Sc2In2Al3N7 in R3m
functional: PET-OMat-S (machine-learned potential)
formation enthalpy: -0.92 eV/atom

SrNiSi2 in R3m, No. 160
functional: SevenNet-0 (machine-learned potential)
formation enthalpy: -0.54 eV/atom

AgMg2GaO4 in I-42m, No. 121
functional: DFT (PBEsol)
formation enthalpy: -1.96 eV/atom

ZnCoB in P4/nmm, No. 129
functional: AM05
remark: doubtful: it includes the strain energy of another functional's geometry
formation enthalpy: -0.13 eV/atom

Hf2SiGe in Pmn2_1, No. 31
functional: r2SCAN meta-GGA
formation enthalpy: -0.76 eV/atom

Ta6TeS3 in Amm2, No. 38
functional: vdW-DF3-opt2
formation enthalpy: -0.61 eV/atom

Al5AsSb4 in Imm2, No. 44
functional: DFT-LDA
remark: doubtful: it includes the strain energy of another functional's geometry
formation enthalpy: -0.19 eV/atom

CuIn4AlTe8 in P-42m, No. 111
functional: DFT-LDA
formation enthalpy: -0.27 eV/atom

AuSnSb2 in Cmmm, No. 65
functional: HSE06 hybrid DFT
formation enthalpy: 0.02 eV/atom

Pd3Al in I4/mmm, No. 139
functional: MS-PBEl
formation enthalpy: -0.66 eV/atom

YInCu2Te4 in P2/m, No. 10
functional: r2SCAN+D3(BJ)-ATM
formation enthalpy: -0.61 eV/atom

In3Ga3As4P2 in P3m1, No. 156
functional: HSE06 hybrid DFT
remark: doubtful: it includes the strain energy of another functional's geometry
formation enthalpy: -0.38 eV/atom